Q: What does r2SCAN+rVV10 give for the reaction Si-C + HCl → Si-Cl + H-C of one molecule with one Si-C bond in amorphous SiCN:H with a hydrogen content of 21 at.% (simulation cell Si46N32C26H28) (at one 1.94 Å bond picked for a low transition state, with the attacked Si bonded to 2 N and 2 C, and the leaving C to 4 Si at angles of 85°, 91° and 134° to the bond, with the molecule beside it, before it reacts) (remark: the glass is a bond-switching model)?
A: The distance from the attacked Si to the leaving C is 1.93 Å, the distance from the attacked Si to the molecule's Cl is 3.63 Å, the distance from the molecule's Cl to the transferred H is 1.36 Å and the distance from the leaving C to the transferred H is 3.58 Å.